Simulation summary

reduced-density amorphous InGaZnO4 (ρ = 4.75 g cm⁻³), Zn atom (bonded to 5 O; to 4 O without the defect; 3.89 Å from the defect) at interstitial H (charge -1; as H on metal; nearest metals Ga at 1.6 Å, Zn at 2.4 Å, Ga at 3.3 Å, Zn at 3.4 Å and Zn at 3.5 Å) by LAK on r2SCAN geometries (remark: such values missed their lab check; a learned potential made the glass; usually not the lowest form at this charge) => quadrupole coupling C_Q of ⁶⁷Zn 25.6 MHz